Computed values

* Mn2Fe7 (P-31m): r2SCAN (remark: not the ground state; doubtful: the cells may be in different spin or electronic states, so their differences needn't come from the stated change) mean distance from the Mn site to its 12 nearest neighbours 2.419 Å